Computed values

Task: estimate the transition-state theory on optB88-vdW//r2SCAN+rVV10 result for the reaction O-[C3H9Si]* + Si2Cl6 → O-Si(SiCl3)Cl2* + [C3H9Si]Cl at a full inhibitor layer of (dimethylamino)trimethylsilane (bound by SiMe3(NMe2) + H* → SiC3H9* + C2H7N; 0.7 per nm²) on methylated amorphous SiO2 with 2.8 Si-CH3/nm² and 1.4 OH/nm² (model of SiOCH) (1.45 nm² surface unit cell, gas-phase pressure of 10 Pa) (remark: not checked against measurements; an unconfirmed saddle; one patch of a glass that a learned potential made; the slab may have a lower form; with estimated vibrations).
Answer: log10 of the net rate per site in s⁻¹, ignoring competing reactions (250 °C) -18.3, log10 of the net rate per site in s⁻¹, ignoring competing reactions (400 °C) -14.6 and log10 of the net rate per site in s⁻¹, ignoring competing reactions (550 °C) -12.2